Compound & Symmetry & Case & Functional & Result \\
\hline
MgCdZnO3 & No. 156 & +1% equibiaxial strain in (11-20) & DFT-r2SCAN & average electron effective mass 0.23 m0 \\
YGa3N4 & P3m1 & - & DFT-PBE & ΔH_f -0.6 eV/atom \\
GeSi2O6 & No. 21 & +1.6% biaxial strain parallel to (001), zero out-of-plane strain & HSE06@PBE & calculated E_g^dir 6.490 eV \\
HfNb2C3 & C2/m & - & DFT-PBE & unit-cell parameter a 10.62 angstrom; cell length b 3.204 angstrom; unit-cell parameter c 9.077 angstrom; mass density 9.520 g/cm³; mean NN distance 2.255 angstrom \\